First-principles data

polar-face SiO2/4H-SiC structure with one C atom near the interface replaced by B, 1.3 Å into the 4H-SiC from interface 1, the Si face, (0001), of 4H-SiC against SiO2, at a site bonded to 4 Si by HISS (remark: one site in one model; shallow levels aren't counted) => stable charge state q at EF = EV (4H-SiC) 0.00 e, stable charge q for a Fermi energy at the 4H-SiC conduction-band edge -1 e